Computed values

When [Cu(C₆H₅N₃)(H₂O)₂]+ in water (distorted T-shaped, singlet, ligand bound by 1 ring N, protonated at ring N; ligand, in any protonation state: benzotriazole) is calculated with B3LYP-D4/C-PCM with no outer waters, the Cu–N(ring) distance is 1.912 Å, the shortest Cu–O(aqua) bond length is 1.984 Å and the d_max(Cu–OH2) is 2.258 Å.

We ran B3LYP-D4/C-PCM with no outer waters on aqueous [Cu(C7H6N2)(OH)(H2O)4]⁺ (octahedral, doublet, ligand bound by 1 ring N, protonated at ring N; ligand, in any protonation state: benzimidazole) and found that its Cu–N(ring) distance is 1.984 Å, its Cu–O distance to the hydroxido ligand is 1.893 Å, its shortest Cu–O(aqua) bond length is 2.231 Å and its d_max(Cu–OH2) is 2.326 Å.

When aqueous [Cu(C3H4N2)(H2O)3]⁺ (roughly seesaw, singlet, ligand bound by 1 ring N, protonated at ring N; ligand, in any protonation state: pyrazole) is calculated with B3LYP-D4/C-PCM with no outer waters, the Cu–N(ring) distance is 1.929 Å, the shortest Cu–O(aqua) bond length is 2.018 Å and the d_max(Cu–OH2) is 2.532 Å.

We ran B3LYP-D4/C-PCM with no outer waters on [Cu(CHN₄)(H₂O)₄]+ in water (square pyramidal, doublet, ligand bound by 1 ring N; ligand, in any protonation state: tetrazolate) and found that its Cu–N(ring) distance is 1.954 Å, its shortest Cu–O(aqua) bond length is 2.001 Å and its d_max(Cu–OH2) is 2.246 Å.

When [Cu(C₃H₃NS)(H₂O)₃]+ in water (distorted tetrahedral, singlet, ligand bound by 1 ring N; ligand, in any protonation state: thiazole) is calculated with B3LYP-D4/C-PCM with no outer waters, the Cu–N(ring) distance is 1.952 Å, the shortest Cu–O(aqua) bond length is 2.165 Å and the d_max(Cu–OH2) is 2.272 Å.

We ran B3LYP-D4/C-PCM with no outer waters on [Cu(C₆H₄N₃)(H₂O)₄]+ in water (square pyramidal, doublet, ligand bound by 1 ring N; ligand, in any protonation state: benzotriazole) and found that its Cu–N(ring) distance is 1.948 Å, its shortest Cu–O(aqua) bond length is 2.002 Å and its d_max(Cu–OH2) is 2.257 Å.